DFT results

MgPb2SnS4 (C2/m); r²SCAN; mean atomic volume 24.0 Å³ per atom
Ti$_{4}$CdC$_{2}$P (P-6m2, No. 187); PET-OMat-S (machine-learned potential); stiffness matrix element C44 55.94 GPa; ν$_{VRH}$ 0.272; longitudinal wave velocity of the polycrystalline aggregate 6.498 km/s; speed of sound (shear waves, polycrystal) 3.637 km/s; Debye temperature (elastic) 501.1 K